Calculated properties

r2SCAN+rVV10 predicts that C14H18N12O8Zn in P-1 has an energy spacing of the two uppermost valence bands of 0.07 eV.
r2SCAN+rVV10 gives triclinic C₁₅H₁₈N₂O in No. 2 an energy spacing of the two uppermost valence bands of 0.04 eV.
r²SCAN gives tetragonal Li₂Sc₂NiPdPb₂ in No. 115 an energy spacing of the two uppermost valence bands of 0.00 eV.
r²SCAN predicts that Ca4HoO(BO3)3 in Cm has an energy spacing of the two uppermost valence bands of 0.13 eV.
r²SCAN gives orthorhombic K₂NiP₂ in No. 63 an energy spacing of the two uppermost valence bands of 0.68 eV.
r²SCAN gives RbTaWO6 in Imma an energy spacing of the two uppermost valence bands of 0.00 eV.
r2SCAN+rVV10 gives Al(OH)2At·2H2O in C2/c an energy spacing of the two uppermost valence bands of 0.00 eV.
r2SCAN+rVV10 predicts that C7H9NO6S in P-1 has an energy spacing of the two uppermost valence bands of 0.05 eV.
r²SCAN gives monoclinic ZrGe₂O₆ in No. 15 an energy spacing of the two uppermost valence bands of 0.01 eV.
r²SCAN gives tetragonal TmBi₂O₄I in No. 123 an energy spacing of the two uppermost valence bands of 0.22 eV.
r²SCAN gives monoclinic KAlGe₃O₈ in No. 8 an energy spacing of the two uppermost valence bands of 0.27 eV.
r2SCAN+rVV10 predicts that monoclinic Cs₈Br₃Cl₄F in No. 12 has an energy spacing of the two uppermost valence bands of 0.00 eV.
r2SCAN+rVV10 predicts that tetragonal Cs₄GeS₄ in No. 137 has an energy spacing of the two uppermost valence bands of 0.00 eV.
r²SCAN predicts that BaPbBr2F2 in P4mm has an energy spacing of the two uppermost valence bands of 0.15 eV.
r2SCAN+rVV10 predicts that monoclinic CsTlMgBr₄ in No. 11 has an energy spacing of the two uppermost valence bands of 0.19 eV.
r2SCAN+rVV10 predicts that C26H36Cd2N2Se6 in P-1 has an energy spacing of the two uppermost valence bands of 0.11 eV.